Simulation summary

When Cu1 Rh1 Sc1 Si2 in F222, No. 22 is calculated with r2SCAN-L, the DOS within ~0.4 eV of E_F is 0.566 states/eV per atom.
When ZrNiCuAl in P63mc is calculated with HSE06, the DOS within ~0.2 eV of E_F is 0.467 states/eV per atom.
We ran optB88-vdW on Ba3AsBr3 in Pm-3m (remark: without LO-TO splitting) and found that its top zone-centre optical mode is 128 cm⁻¹.
We ran LDA on B2 N1 P1 in I-42d, No. 122 (at 6 gigapascals) and found that its theoretical smallest direct gap is 2.243 eV.